A sheet of AgAuCl4 [C2/c] (2 layers) was studied in r2SCAN+D3(BJ), where its cleavage energy equals 0.25 J m-2. Y₅Pd₄Ga [#123] was studied in r²SCAN, where its atomic volume equals 21.7 Å^3/atom. Within GGA-PBEsol, the (101) face of UNiSb₂ [#129] (7.7 Å slab) is found to have a magnetization M of 0.49 μ_B/atom. Gallium-site mercury in BaSr₂Ga₂Al₃ [#194] (on 1 of 8 sublattice sites) was studied in GGA-PBEsol (remark: doubtful), where its energy of substitution equals -0.05 eV. A neutral Cu vacancy (next to 5 Ag and 7 Cu) in Ag3Cu4 [P1] (35-atom cell) was studied in HSE, where its electronic DOS in a window of about ±0.4 eV centered on the Fermi energy equals 0.232 states/eV per atom. The (112̄0) face of Ag₄CuIn [#156] (7.3 Å slab) was studied in AM05, where its electronic DOS in a window of about ±0.2 eV centered on the Fermi energy equals 0.356 states/eV per atom. VCrB2 [Amm2] was studied in rev-vdW-DF2, where its electronic DOS in a window of about ±0.4 eV centered on the Fermi energy equals 0.544 states/eV per atom. Within r2SCAN+SOC, Sc₆RhAs₂ [#189] is found to have an electronic DOS in a window of about ±0.2 eV centered on the Fermi energy of 1.271 states/eV per atom. Within rVV10, a sheet of ZrTi3Te8 [R-3m] (3 layers) is found to have a computed band gap of 0.00 eV. In₂GaTe₃ [#139] was studied in GGA-PBEsol, where its electronic DOS in a window of about ±0.2 eV centered on the Fermi energy equals 0.439 states/eV per atom. Within HSEsol, ScZn2Ga [P4/mmm] is found to have an electronic DOS in a window of about ±0.4 eV centered on the Fermi energy of 0.442 states/eV per atom. Ba2MgCd [P4/mmm] was studied in r²SCAN, where its speed of sound (longitudinal, polycrystalline) equals 2.846 km/s, its transverse wave speed c_T in a polycrystalline solid equals 1.675 km/s and its Debye temperature from elastic wave velocities equals 161.8 K.